Calculated properties

Rb₂SrSn₂S₄ (C2/m, monoclinic), biaxially strained by +1% in the (001) plane
functional: GGA-PBEsol
energy relative to the unstrained structure: 0.882 meV/atom
direction-averaged in-plane stress σ_ip (positive for tension): 0.516 GPa

ordered LiBa₀.₅Sr₀.₂₅Ca₀.₂₅P (C2/m, monoclinic), +1.5% [100] uniaxial strain, lateral dimensions fixed
functional: PET-OMat-S (machine-learned potential)
energy relative to the unstrained structure: 1.075 meV/atom
σ (uniaxial, tension positive): 0.982 GPa

Sr₂NiAuAl₄ (Amm2, orthorhombic), biaxially strained by -2% in the (001) plane
functional: GGA-PBEsol
remark: doubtful
energy relative to the unstrained structure: 8.208 meV/atom

PbSi₆CGe₆ (Cm, monoclinic), under biaxial strain of +1% in the (001) plane, other dimensions fixed
functional: GGA-PBEsol
energy relative to the unstrained structure: 2.340 meV/atom
direction-averaged in-plane stress σ_ip (positive for tension): 1.855 GPa

Cd₃CaO₄ (Cmmm, orthorhombic), biaxially strained by +0.5% in the (001) plane
functional: MS-B86bl
energy relative to the unstrained structure: 0.370 meV/atom
direction-averaged in-plane stress σ_ip (positive for tension): 0.972 GPa

CoNi3Si4 (Pmc21), -1.5% biaxial strain in the (001) plane
functional: GFN1-xTB (tight binding)
remark: doubtful: it relaxed to a cell whose proportions differ from the given one's by over 8%
energy relative to the unstrained structure: 2.427 meV/atom
direction-averaged in-plane stress σ_ip (positive for tension): -2.218 GPa

SiBi₄Te₇ (P3̄m1, trigonal), biaxially strained by +0.75% in the (0001) plane
functional: GFN1-xTB (tight binding)
energy relative to the unstrained structure: 0.441 meV/atom
direction-averaged in-plane stress σ_ip (positive for tension): 0.259 GPa

SnGeSSe3 (P21/m), +1.5% biaxial strain in the (100) plane
functional: rev-vdW-DF2
energy relative to the unstrained structure: 3.939 meV/atom
direction-averaged in-plane stress σ_ip (positive for tension): 1.749 GPa